Calculated properties

| compound | symmetry | system | theory | remark | result | lab value |
|---|---|---|---|---|---|---|
| CoTiMoS6 | Pm | - | r²SCAN+rVV10 | - | volume 17.1 Å³/atom | - |
| Ca2SiO4 | No. 12 | - | DFT-r2SCAN | - | magnetic moment 0.00 μB/atom | - |
| Cs4Mg2CoMn(CN)12 | No. 123 | - | DFT-r2SCAN | - | formation energy -0.37 eV/atom | - |
| Hf2Si3Bi2 | No. 139 | - | r²SCAN+rVV10 | - | volume 20.6 Å³/atom | - |
| La7Zr5Os3O28 | No. 166 | - | DFT-HSE06 | - | computed band gap 2.06 eV | - |
| Cu2NbO3 | No. 29 | - | DFT-r2SCAN | - | formation energy -1.78 eV/atom | - |
| Cu2Se3 | No. 62 | - | r²SCAN+rVV10 | - | formation energy -0.07 eV/atom | - |
| Sc2Ge2NF13 | No. 2 | - | r²SCAN+rVV10 | - | shear modulus 24 GPa; Young's modulus 58 GPa | - |
| Co2SiB | No. 4 | - | DFT-r2SCAN | - | computed band gap 0.00 eV | - |
| CuCoCr2Te6 | No. 160 | - | r²SCAN+rVV10 | - | formation energy -0.27 eV/atom | - |
| Sr3Al3TaSi2O14 | No. 150 | - | DFT-HSE06 | - | computed least direct gap 6.46 eV | - |
| YVI5 | No. 13 | - | r²SCAN+U+rVV10 | - | formation energy -1.25 eV/atom | - |
| ThTe2 | No. 62 | - | r²SCAN+rVV10 | - | volume 31.6 Å³/atom | - |
| Mn2MoF7 | Cc | (110) surface | r²SCAN+U | may be polar | surface energy 0.57 J/m2 | - |
| SrMnGeO5 | Pnnm | - | r²SCAN+U | - | density 4.61 g/cm³; energy above competing phases 111 meV/atom | - |
| orthorhombic Y2TiO5 | Pnma | - | r²SCAN+rVV10 | - | volume 13.3 Å³/atom | - |
| Nb3Fe10Ga7 | No. 71 | double counting: fixed, bands: r2scan, kelvin: 600 | r²SCAN+DMFT at 600 K with a fixed double counting | - | magnetic ions' share of the states at the poorer edge of the gap by DMFT, taken as 0 if there is no gap or a wide band sets it 0.00 % | - |
| ScF3 | No. 152 | - | DFT-r2SCAN | - | formation energy -4.12 eV/atom | ScF3 (Pm-3m): formation enthalpy = -389.4 kcal/mol (298 K) |
| Ba2WPN5 | No. 62 | - | DFT-r2SCAN | - | magnetic moment 0.00 μB/atom | - |
| CaTiRhAgBi3 | No. 25 | - | DFT-r2SCAN | - | formation energy -0.47 eV/atom | - |
| Cu3PdSbSe5 | P21/m | - | HSE06+D3 | - | volume 20.6 Å³/atom | - |
| CdAl2SnAs4 | Pmn21 | - | DFT-HSE06 | - | computed least direct gap 1.49 eV | - |
| Nb3Rh2As2 | No. 12 | - | r²SCAN+rVV10 | - | volume 15.7 Å³/atom | - |
| FeCoAs | No. 216 | - | DFT-r2SCAN | - | volume 13.8 Å³/atom | - |